With one-shot HSE06 on r2SCAN+rVV10 orbitals and geometries, we obtain for a freestanding Hf0.5Zr0.5O2 membrane with (100) faces and 5 cation layers, derived from the antipolar orthorhombic Pbca polymorph (indexed on a 10.0 × 5.2 × 5.1 Å cell, Hf and Zr in alternate planes, bare) (remark: not checked against measurements; it may have no barrier to the lower form; only metastable) a surface energy σ (mean of both faces) of 1.93 J/m2 and an energy with respect to the bulk monoclinic (P21/c) phase of 692.4 meV per cation.
Calculations on Ge at the Σ13 (320)[001] symmetric tilt grain boundary in fcc Cu (most stable site, one solute atom per 0.69 nm²) with r2SCAN meta-GGA yield a smallest Ge-Cu spacing around the Ge solute of 2.28 angstrom, a net atomic charge of the Ge solute (Bader) of -0.03 e and a Voronoi atomic volume of segregated Ge of 11.7 Å³.
With HISS, we obtain for a N_O center in cuprite Cu2O (net spin 1 μB at charge 0 and 0 μB at charge -1) (remark: such values missed their lab check) a 0 K emission peak width (FWHM) for capture of a CBM electron by the 0 charge state of 0.14 eV.
With DD-r2SCAN, we obtain for Vac_O-Vac_O in alpha-quartz SiO2 in P3_221, No. 154 (net spin 1 μB at charge +1 and 0 μB at charge 0, in a metastable form at charge 0) (remark: one charge is never the lowest (negative U); such values missed their lab check) a vertical luminescence energy for conduction-band electron capture, initial defect charge +1 of 2.07 eV, a vertical defect-to-conduction-band transition energy, initial charge 0 of 4.79 eV, a vertical emission energy for radiative hole capture at charge state 0 of 5.79 eV and a vertical photoionization energy for hole emission from charge state +1 of 8.52 eV.